Calculated properties

## Zn2W3O8 (space group R3m)
r²SCAN results
ρ: 9.02 g/cm3
ΔE vs. competing phases: 105 meV/atom
cohesive energy (E_coh): 5.68 eV/atom

## BHF2 (space group P41212)
r²SCAN+D4 results
ρ: 1.65 g/cm3
ΔE vs. competing phases: 51 meV/atom

## Li2Sc3Pd3 (space group P4mm)
PBE results
ρ: 5.34 g/cm3
ΔE vs. competing phases: 50 meV/atom
cohesive energy (E_coh): 3.96 eV/atom
electronic DOS g(EF): 0.55 per eV per atom

## Cs3ZnCl5 (space group I4/mcm)
r²SCAN+rVV10 results
ρ: 3.58 g/cm3
ΔE vs. competing phases: -2 meV/atom
cohesive energy (E_coh): 3.29 eV/atom

## CsAuI2 (space group I-42m)
r²SCAN+rVV10 results
ρ: 5.63 g/cm3
ΔE vs. competing phases: 63 meV/atom
cohesive energy (E_coh): 2.77 eV/atom

## In2Te2Se (space group Imm2)
r²SCAN+rVV10 results
ρ: 5.54 g/cm3
ΔE vs. competing phases: 12 meV/atom
cohesive energy (E_coh): 3.09 eV/atom

## CaZrSiO5 (space group C2/c)
r²SCAN results
ρ: 3.88 g/cm3
ΔE vs. competing phases: 21 meV/atom
cohesive energy (E_coh): 6.76 eV/atom

## Rb2Li3In3O7 (space group P31m)
r²SCAN results
ρ: 5.39 g/cm3
cohesive energy (E_coh): 4.01 eV/atom

## europium diselenide (space group I4/mcm)
r²SCAN results
ρ: 6.57 g/cm3
cohesive energy (E_coh): 3.97 eV/atom
electronic DOS g(EF): 0.14 per eV per atom

## PbSiF6 (space group R-3)
r²SCAN results
ρ: 6.06 g/cm3
ΔE vs. competing phases: -54 meV/atom
cohesive energy (E_coh): 4.75 eV/atom

## YOI (space group P4/nmm)
r²SCAN+rVV10 results
ρ: 5.44 g/cm3
cohesive energy (E_coh): 5.93 eV/atom

## LuTiO3 (space group R3c)
r²SCAN results
ρ: 7.58 g/cm3
ΔE vs. competing phases: 70 meV/atom
cohesive energy (E_coh): 6.96 eV/atom

## Zn2GaGe2As5 (space group C2)
r²SCAN results
ρ: 5.29 g/cm3
ΔE vs. competing phases: 10 meV/atom
cohesive energy (E_coh): 3.05 eV/atom

## Pt2ThO6 (space group P21/m)
r²SCAN+rVV10 results
ρ: 10.44 g/cm3
ΔE vs. competing phases: 134 meV/atom
cohesive energy (E_coh): 5.70 eV/atom

## LiTiO2 (space group Fddd)
r²SCAN+U results
ρ: 3.95 g/cm3
ΔE vs. competing phases: 7 meV/atom
measured: LiTiO2 (Fm-3m): density 3.8 g/cm³ (powder, cubic, disordered Li and Ti)

## Ce2Ti3Si4 (space group P21/c)
PBE results
ρ: 5.39 g/cm3
ΔE vs. competing phases: -8 meV/atom
cohesive energy (E_coh): 5.50 eV/atom
electronic DOS g(EF): 1.07 per eV per atom

## LiBeP (space group P63mc)
r²SCAN results
ρ: 2.16 g/cm3
ΔE vs. competing phases: 45 meV/atom
cohesive energy (E_coh): 3.54 eV/atom
measured: LiBeP (anti-PbFCl type, P4/nmm): density 1.98 g/cm³

## ScSI (space group Pmmn)
PBE results
ρ: 3.36 g/cm3
ΔE vs. competing phases: -22 meV/atom
cohesive energy (E_coh): 4.49 eV/atom

## RbSrBi (space group P63/mmc)
r²SCAN results
ρ: 5.42 g/cm3
ΔE vs. competing phases: 48 meV/atom
cohesive energy (E_coh): 2.44 eV/atom

## KLiTe (space group P63/mmc)
PBE results
ρ: 3.02 g/cm3
ΔE vs. competing phases: 41 meV/atom
cohesive energy (E_coh): 2.68 eV/atom

## Rb4Mn3Cl4F8 (space group I4/mmm)
r²SCAN+rVV10 results
ρ: 2.89 g/cm3
ΔE vs. competing phases: 159 meV/atom
cohesive energy (E_coh): 3.89 eV/atom

## NaAl(BF4)F3 (space group R3)
r²SCAN results
ρ: 1.87 g/cm3
cohesive energy (E_coh): 5.01 eV/atom

## K3La3Sb4 (space group I-43d)
r²SCAN+rVV10 results
ρ: 4.16 g/cm3
ΔE vs. competing phases: 465 meV/atom
cohesive energy (E_coh): 3.33 eV/atom

## CuMn3Cl8 (space group C2/m)
r²SCAN+U+rVV10 results
ρ: 3.33 g/cm3
ΔE vs. competing phases: 41 meV/atom

## sodium azide (space group C2/m)
r²SCAN results
ρ: 1.93 g/cm3
ΔE vs. competing phases: -20 meV/atom
cohesive energy (E_coh): 3.99 eV/atom
measured: NaN3 (hexagonal, R-3m): density 1.846 g/cm³ (293 K)

## YFeCo2 (space group R-3m)
r²SCAN results
ρ: 7.31 g/cm3
ΔE vs. competing phases: 49 meV/atom
cohesive energy (E_coh): 4.68 eV/atom
electronic DOS g(EF): 0.63 per eV per atom

## CrPtSb (space group F-43m)
r²SCAN results
ρ: 10.23 g/cm3
ΔE vs. competing phases: 80 meV/atom
cohesive energy (E_coh): 4.25 eV/atom
electronic DOS g(EF): 0.54 per eV per atom

## Zr6FeSn2 (space group P-62m)
r²SCAN results
ρ: 7.19 g/cm3
cohesive energy (E_coh): 5.42 eV/atom
electronic DOS g(EF): 0.96 per eV per atom

## Na2TiTeO6 (space group R-3)
r²SCAN results
ρ: 4.80 g/cm3
ΔE vs. competing phases: 23 meV/atom
cohesive energy (E_coh): 4.72 eV/atom

## SrAg3(PO4)2 (space group C2/m)
r²SCAN results
ρ: 5.48 g/cm3
ΔE vs. competing phases: 41 meV/atom
cohesive energy (E_coh): 4.70 eV/atom

## Tl2HgSe2 (space group Ibam)
r²SCAN+rVV10 results
ρ: 8.33 g/cm3
ΔE vs. competing phases: 72 meV/atom
cohesive energy (E_coh): 2.47 eV/atom

## SmFe2Co3 (space group P6/mmm)
r²SCAN results
ρ: 8.41 g/cm3
ΔE vs. competing phases: 60 meV/atom
electronic DOS g(EF): 0.45 per eV per atom